formula, system, theory, remark, result
hydroxylated α-Al2O3(0001) (15.3 bridging OH/nm²), "Al atom (in C2H5Al; bonded to C, and to 3 O of the surface) of the adsorbed product of the step O-H* + O-AlEt2* → (O)2AlEt* + C2H6 (earlier: AlEt3 monomer binds at O-H and loses Et as C2H6), coverage 0.73 × 10¹⁴ cm⁻²", PBEsol ΔSCF on r2SCAN+rVV10 geometries, "its lab check passed, but had no case like this; its calibration, in a metal, may not carry over; the product may have lower forms", binding energy E_b of the aluminum 2p3/2 level with respect to the vacuum level of the surface without adsorbates (calibrated to one measured line) 77.18 eV
pristine Al(111), "surface Al atom (bonded to 8 Al, and to O of the adsorbate; level with the adsorbate-free surface's top heavy atom; one of 2 alike) beside the adsorbed product of the step MoO2Cl2 → MoOCl2* + O*, coverage 0.91 × 10¹⁴ cm⁻²", RPBE ΔSCF on r2SCAN+rVV10 geometries, "its lab check passed, but had no case like this; the product may have lower forms", Al 2p3/2 core-level binding energy relative to E_F (calibrated against one experimental peak) 73.10 eV; XPS chemical shift of Al 2p3/2 from the substrate component 0.46 eV
clean RuAl(110) surface, "surface Al atom (bonded to 6 Ru and 4 Al, and to W of the adsorbate; 0.1 Å below the adsorbate-free surface's top heavy atom; one of 2 alike) beside reacted WCl6 (split into Cl4W (on Al and Ru) and 2 × Cl (on Al and Ru)), coverage 1.00 × 10¹⁴ cm⁻²", r2SCAN ΔSCF on r2SCAN+rVV10 geometries, "its lab check passed, but had no case like this; its calibration, in a metal, may not carry over; other products may be lower", Al 2p3/2 core-level binding energy relative to E_F (calibrated against one experimental peak) 71.98 eV
clean AlN(10-10) surface, "surface Al atom (bonded to 3 N, and to C of the adsorbate; 0.1 Å above the adsorbate-free surface's top heavy atom) beside reacted AlMe3 (split into C2H6Al (on Al and N) and CH3 (on Al)), coverage 1.08 × 10¹⁴ cm⁻²", r2SCAN ΔSCF on r2SCAN+rVV10 geometries, "its lab check passed, but had no case like this; its calibration, in a metal, may not carry over; other products may be lower", binding energy E_b of the aluminum 2p3/2 level with respect to the vacuum level of the surface without adsorbates (calibrated to one measured line) 77.45 eV
"hydroxylated α-cristobalite SiO2(101) (single silanols, 4.9 OH/nm²)", "Al atom (bonded to 3 Br, and to O of the surface) of intact adsorbed AlBr3, coverage 0.61 × 10¹⁴ cm⁻²", r2SCAN ΔSCF on r2SCAN+rVV10 geometries, "its lab check passed, but had no case like this; its calibration, in a metal, may not carry over", binding energy E_b of the aluminum 2p3/2 level with respect to the vacuum level of the surface without adsorbates (calibrated to one measured line) 80.94 eV